compound, symmetry, case, functional, remark, result
Zn4SeS3, P-43m, "interstitial Li, an ordered alloy, with the pure elements as reservoirs", HSE06 hybrid DFT, a lower state may be missing; not checked against measurements, formation energy with Fermi level in mid gap -0.82 eV; most stable charge with Fermi level in mid gap 1 e; formation energy with Fermi level at valence band top (charge +1) -2.34 eV
ordered Mg0.25Zn0.75Se, "P-43m, no. 215", "interstitial N atom (N_i), an ordered alloy, with the pure elements as reservoirs", rev-vdW-DF2 with HSE06 band edges, a lower state may be missing; not checked against measurements, formation energy with Fermi level in mid gap 3.27 eV; most stable charge with Fermi level in mid gap 0.00 e